First-principles data

bare C54-TiSi2(001), surface Ti atom (bonded to H and 8 Si, and to C of the adsorbate; level with the adsorbate-free surface's top heavy atom) beside intact adsorbed Ta(NtBu)(NEt2)3, coverage 0.64 per nm² | r²SCAN ΔSCF on r²SCAN+rVV10 geometries (remark: its lab check passed, but had no case like this; the thin slab distorts; the surface is metastable, as it has a lower form; partly dissociated, with a bond stretched by over 18%; at best metastable, as a reacted form is lower; a bond of the surface opens) | XPS chemical shift of Ti 2p3/2 from the substrate component 0.39 eV | initial-state contribution to the Ti 2p3/2 core-level shift relative to the substrate peak 0.72 eV | final-state contribution to the Ti 2p3/2 core-level shift relative to the substrate peak -0.33 eV
hydroxyl-covered anatase TiO2(001) with a terminal OH density of 4.7 × 10¹⁴ cm⁻², Ti atom (in Cl2HOTi; bonded to O and 2 Cl, and to 2 O of the surface) of the adsorbed product of the step O-TiCl3* + H2O → O-TiCl2(OH)* + HCl (earlier: TiCl4 binds at O-H and loses Cl as HCl), θ = 0.78 nm⁻² | r²SCAN ΔSCF on r²SCAN+rVV10 geometries (remark: not checked against measurements; the real surface's full reconstruction is left out; the product may have lower forms; less sure for a transition metal in a compound) | Ti 2p3/2 core-level shift with respect to Ti bound to 4 Cl atoms in gaseous TiCl4 -1.62 eV | initial-state contribution to the titanium 2p3/2 chemical shift from titanium with 4 bonded chlorine neighbours in TiCl4 vapour -0.42 eV
clean GaN(10-10), Ti atom (bonded to 4 N, and to N of the surface) of intact adsorbed Ti(NMe2)4, θ = 1.01 nm⁻² | PBEsol ΔSCF on r²SCAN+rVV10 geometries (remark: not checked against measurements; partly dissociated, with a bond stretched by over 18%; less sure, as electrons probably drifted into a level that the hole pulls down; less sure for a transition metal in a compound) | core-level Ti 2p3/2 binding-energy shift (relative to Ti bonded to 4 N in gaseous Ti(NMe2)4) 0.94 eV
clean TiN(100), surface Ti atom (bonded to 5 N, and to C of the adsorbate; 0.1 Å above the adsorbate-free surface's top heavy atom; one of 2 alike) beside intact adsorbed C2H2, θ = 0.86 nm⁻² | PBEsol ΔSCF on r²SCAN+rVV10 geometries (remark: its lab check passed, but had no case like this) | XPS chemical shift of Ti 2p3/2 from the substrate component 0.15 eV
bare Mo(110), Ti atom (bonded to 4 O) of intact adsorbed Ti(OiPr)4, coverage 0.65 per nm² | r²SCAN ΔSCF on r²SCAN+rVV10 geometries (remark: not checked against measurements; less sure for a transition metal in a compound) | core-level Ti 2p3/2 binding-energy shift (relative to Ti bonded to 4 O in gaseous Ti(OiPr)4, after adding the adsorbate-free surface's work function) -2.16 eV | initial-state part of the Ti 2p3/2 shift (relative to Ti bonded to 4 O in gaseous Ti(OiPr)4, after adding the adsorbate-free surface's work function) 1.40 eV | final-state (screening) part of the Ti 2p3/2 shift (relative to Ti bonded to 4 O in gaseous Ti(OiPr)4, after adding the adsorbate-free surface's work function) -3.56 eV
Ge(100)-(2×1), with one OH and one H on each dimer, and every OH on the same side of the row, Ti atom (in Cl3Ti; bonded to 3 Cl, and to O of the surface) of the adsorbed product of the step O-H* + TiCl4 → O-TiCl3* + HCl, coverage 0.78 per nm² | r²SCAN ΔSCF on r²SCAN+rVV10 geometries (remark: not checked against measurements; the product may have lower forms; less sure, as electrons probably drifted into a level that the hole pulls down; less sure for a transition metal in a compound) | Ti 2p3/2 core-level shift with respect to Ti bound to 4 Cl atoms in gaseous TiCl4 -3.07 eV | core-hole screening part of the Ti 2p3/2 CLS relative to Ti coordinated to 4 Cl in an isolated TiCl4 molecule -2.09 eV
2×1-reconstructed Si(100) slab with both atoms of every dimer singly F-terminated, Ti atom (bonded to 4 N, and to F of the surface) of intact adsorbed Ti(NMe2)4, θ = 0.85 nm⁻² | HSE06 ΔSCF on r²SCAN+rVV10 geometries (remark: not checked against measurements; partly dissociated, with a bond stretched by over 18%; at best metastable, as a reacted form is lower; less sure for a transition metal in a compound) | core-level Ti 2p3/2 binding-energy shift (relative to Ti bonded to 4 N in gaseous Ti(NMe2)4) 1.33 eV
pristine Rh(111), Ti atom (bonded to 4 O, and to Rh of the surface) of intact adsorbed Ti(OMe)4, θ = 1.01 nm⁻² | PBEsol ΔSCF on r²SCAN+rVV10 geometries (remark: not checked against measurements; less sure for a transition metal in a compound) | core-level Ti 2p3/2 binding-energy shift (relative to Ti bonded to 4 O in gaseous Ti(OMe)4, after adding the adsorbate-free surface's work function) -1.77 eV
pristine Cu(111), Ti atom (in C4H12N2Ti; bonded to 2 N, and to 4 Cu of the surface) of the adsorbed product of the step Ti(NMe2)3* → Ti(NMe2)2* + NMe2* (earlier: Ti(NMe2)4 dissociates at its bond to NMe2), θ = 1.14 nm⁻² | RPBE ΔSCF on r²SCAN+rVV10 geometries (remark: not checked against measurements; the product may have lower forms; less sure for a transition metal in a compound) | core-level Ti 2p3/2 binding-energy shift (relative to Ti bonded to 4 N in gaseous Ti(NMe2)4, after adding the adsorbate-free surface's work function) -1.05 eV